Simulation summary

zirconium vanadium tin selenide (ZrV₂SnSe₈) (C2, No. 5) | HSE06+D3(BJ) | average DOS within approximately ±0.4 eV of the Fermi level 0.146 states/eV per atom | spin polarization ratio near the Fermi energy 58.28 % | largest on-site spin moment 1.378 μB
calcium iron boride (CaFeB) (P4/nmm, No. 129), neutral boron self-interstitial, 24-atom supercell | r²SCAN | average DOS within approximately ±0.4 eV of the Fermi level 0.539 states/eV per atom | spin polarization ratio near the Fermi energy -33.12 % | M_tot per cell 11.31 μB | largest on-site spin moment 1.745 μB
Ni4AgIn (F-43m) | optB88-vdW (remark: not the ground state; doubtful) | average DOS within approximately ±0.4 eV of the Fermi level 1.024 states/eV per atom
α-ThSi2-type lanthanum digermanide, silicon incorporated on the germanium sublattice, 1 in every 20 substituted | HSE06 | average DOS within approximately ±0.4 eV of the Fermi level 0.353 states/eV per atom
Ta2W3S8Se2 (P1), V substituting for Ta (site 2 of 2), 1 in 4 | HSE06+D3(BJ) (remark: doubtful: the average over energy may be far from the value at the Fermi level itself, and can even change the other way) | average DOS within approximately ±0.4 eV of the Fermi level 0.133 states/eV per atom
ZrIr₂Pt intermetallic (P4/mmm, No. 123), neutral vacant iridium site, 32-atom supercell | r2SCAN+rVV10+SOC | average DOS within approximately ±0.4 eV of the Fermi level 0.553 states/eV per atom
Pd₄Sr₂GeAs₃ (P4̄m2, No. 115), neutral vacant palladium site (site 3 of 3), 30-atom supercell | HSE06 | average DOS within approximately ±0.4 eV of the Fermi level 0.407 states/eV per atom
yttrium bismuth oxide (Y₂BiO₂) (I4/mmm, No. 139), cadmium incorporated on the yttrium sublattice, 10% Cd-doped | LDA | average DOS within approximately ±0.4 eV of the Fermi level 0.140 states/eV per atom
BaPdGa intermetallic (P6₃/mmc, No. 194), strontium incorporated on the barium sublattice, 25% Sr-doped | vdW-DF2 | average DOS within approximately ±0.4 eV of the Fermi level 0.796 states/eV per atom
Ba2As (I4/mmm), Sn substituting for As, 1 in 10 | r²SCAN | average DOS within approximately ±0.4 eV of the Fermi level 0.468 states/eV per atom
TaNbMo2 (P4/mmm), W substituting for Mo, 6.25% W | r2SCAN+SOC | average DOS within approximately ±0.4 eV of the Fermi level 0.675 states/eV per atom
strontium rhodium arsenide (SrRhAs) (P6₃/mmc, No. 194), lanthanum incorporated on the strontium sublattice, 1 in every 8 substituted | mBEEF | average DOS within approximately ±0.4 eV of the Fermi level 0.731 states/eV per atom
V2RhC (P63/mmc), neutral Rh vacancy, 32-atom cell | r2SCAN+SOC | average DOS within approximately ±0.4 eV of the Fermi level 0.741 states/eV per atom
D022 InPd₃ | LDA | average DOS within approximately ±0.4 eV of the Fermi level 0.592 states/eV per atom
yttrium ruthenium nickel phosphide (Y₂RuNi₃P₄) (P4̄m2, No. 115) | HSE06 | average DOS within approximately ±0.4 eV of the Fermi level 0.314 states/eV per atom
titanium indium sulfide (Ti₂InS) (R3m, No. 160) | HSEsol | average DOS within approximately ±0.4 eV of the Fermi level 0.511 states/eV per atom
Zr₅Hf₂C₃N₄ (Cm, No. 8), neutral carbon antisite on the nitrogen site (site 3 of 4), 42-atom supercell | r²SCAN | average DOS within approximately ±0.4 eV of the Fermi level 0.217 states/eV per atom
BaGa intermetallic (P6₃/mmc, No. 194) | PBEsol | average DOS within approximately ±0.4 eV of the Fermi level 0.891 states/eV per atom
Ta₆PdRhPt₄ intermetallic (I4/mmm, No. 139) | optB86b-vdW | average DOS within approximately ±0.4 eV of the Fermi level 0.642 states/eV per atom
yttrium copper oxide (YCu₆O₈) (Fm3̄m, No. 225), neutral vacant yttrium site, 60-atom supercell | HSE06 (remark: doubtful: a missing or small moment may come from starting with too little spin, or none) | average DOS within approximately ±0.4 eV of the Fermi level 0.353 states/eV per atom
Sc₂FeCo₃ intermetallic (R3̄m, No. 166), gold incorporated on the iron sublattice, 1 in every 4 substituted | r2SCAN+rVV10 | average DOS within approximately ±0.4 eV of the Fermi level 0.807 states/eV per atom | spin polarization ratio near the Fermi energy -45.74 % | M_tot per cell 18.93 μB | largest on-site spin moment 2.595 μB
tantalum tungsten silicide (TaWSi₄) (C2/m, No. 12) | LDA | average DOS within approximately ±0.4 eV of the Fermi level 0.248 states/eV per atom
lanthanum platinum indium silicide (La₂Pt₄InSi₃) (P4̄m2, No. 115), neutral vacant silicon site (4-fold site), 30-atom supercell | BEEF-vdW | average DOS within approximately ±0.4 eV of the Fermi level 0.599 states/eV per atom
YAu3 (Pmmn) | HSE06 | average DOS within approximately ±0.4 eV of the Fermi level 0.298 states/eV per atom